Formula & Case & Method & Remark & Result \\
\hline
gadolinium-doped tetragonal Hf0.5Zr0.5O2 (space group P42/nmc) with Gd on 12.5% of its cation sites and compensating vacancies on 3.12% of its O sites & polar-phase (111) in-plane lattice, ε_∥ = +2%, this phase in its lowest-energy epitaxial orientation, single quasirandom Hf14Zr14Gd4O62 supercell & r2SCAN+rVV10 & this method missed its lab check; the tetragonal cell is distorted, and is tetragonal only on average; linear only in small fields & mean static permittivity (at fixed strain) 43.8; static permittivity normal to the film (at fixed strain, with its fourfold axis at about 55° to the film's normal) 25.5; lowest principal static permittivity (at fixed strain) 24.3; middle principal static permittivity (at fixed strain) 36.2; highest principal static permittivity (at fixed strain) 71.0 \\
P42/nmc-phase ZrO2 whose cation sites are 12.5% Y and whose anion sites are 6.25% F & zero external stress, random alloy modelled by one Zr28Y4O60F4 SQS & r2SCAN & the same calculation in r2SCAN+rVV10 missed its lab check; the tetragonal cell is distorted, and is tetragonal only on average & mean static permittivity (at fixed strain) 60.8; lowest principal static permittivity (at fixed strain) 20.2; middle principal static permittivity (at fixed strain) 49.6; highest principal static permittivity (at fixed strain) 112.8 \\